germanium selenide, 2D sheet, uniaxially strained by +3% along a shortest lattice vector | LDA (remark: doubtful: the k-points may have missed a band edge, or a crossing of bands) | electron affinity 3.71 eV
MoS2, sheet | PW91 | electron affinity 4.24 eV
GeBiSbTe₄, 2D sheet, ε_biax = -1% in plane | GGA-PBE (remark: doubtful) | electron affinity 4.17 eV
GeBi₂Te₄, 2D sheet, ε_biax = +2% in plane | GGA-PBE (remark: doubtful) | electron affinity 5.24 eV
GaBi₂SbTe₆, 2D sheet, same cell size and shape as Bi₂InSbTe₆ | GGA-PBEsol | electron affinity 4.54 eV
FePTe3, sheet, +4% uniaxial strain in its plane, at right angles to a shortest lattice vector, other dimensions held | GGA-PBEsol | electron affinity 4.75 eV
chromium silicon telluride, 2D sheet | LDA | electron affinity 4.71 eV
WSeTe, sheet | GGA-PBEsol (remark: doubtful) | electron affinity 3.87 eV
lead(II) oxide, 2D sheet | LDA | electron affinity 2.75 eV
ZrHfS₂Se₂, 2D sheet, ε_biax = +1% in plane | optB86b-vdW | electron affinity 5.27 eV
BiSbSeTe₂, 2D sheet | RPBE (remark: doubtful) | electron affinity 4.45 eV
indium monosulfide, 2D sheet | HSE06@PBE | electron affinity 3.47 eV
ordered WSe₁.₅S₀.₅, 2D sheet | HSE (remark: doubtful) | electron affinity 3.51 eV
InTe, sheet | PBE+D3(BJ)+SOC | electron affinity 3.82 eV
Bi2InSb3Te9, sheet | GGA-PBEsol (remark: doubtful) | electron affinity 4.53 eV
GeInSbTe₄, 2D sheet, same cell size and shape as GeBiSbTe₄ | GGA-PBE (remark: doubtful) | electron affinity 4.86 eV
tin diselenide, 2D sheet | HSEsol | electron affinity 5.26 eV
ordered Hf₀.₅Zr₀.₅Se₂, 2D sheet, uniaxial strain of +3% parallel to the shortest primitive vector, no Poisson relaxation | GGA-PBEsol | electron affinity 5.13 eV
AlCrBr₆, 2D sheet | GGA-PBEsol | electron affinity 4.61 eV
germanium disulfide, 2D sheet, uniaxially strained in-plane by +3%, normal to a shortest lattice vector | WC | electron affinity 4.49 eV
B₂PN, 2D sheet, ε_biax = +1.5% in plane | AM05 | electron affinity 3.31 eV
InSbSeTe₂, 2D sheet | WC (remark: doubtful) | electron affinity 4.95 eV
MoWSeTe₃, 2D sheet | r²SCAN (remark: doubtful) | electron affinity 3.66 eV
MoSSe, 2D sheet, ε_biax = +3% in plane | WC | electron affinity 4.42 eV
WSTe, sheet | HSE (remark: doubtful) | electron affinity 2.85 eV
Bi4OSe5, sheet | PBE0@PBE (remark: doubtful) | electron affinity 4.29 eV
SnHfS₄, 2D sheet | r²SCAN | electron affinity 6.15 eV
ordered InTe₀.₅Se₀.₅, 2D sheet | PBE0@PBE (remark: doubtful) | electron affinity 3.72 eV
Ge2SeTe, sheet, +2% uniaxial strain in its plane, at right angles to a shortest lattice vector, other dimensions held | LDA+SOC | electron affinity 3.90 eV
vanadium(III) oxychloride, 2D sheet, ε_biax = -1% in plane | HSE (remark: doubtful: this k-mesh is coarse for a metal) | electron affinity 4.70 eV
ordered InSe₀.₇₅S₀.₂₅, 2D sheet | r²SCAN (remark: doubtful) | electron affinity 4.27 eV
Bi₂MnTe₄, 2D sheet | GGA-PBE | electron affinity 4.05 eV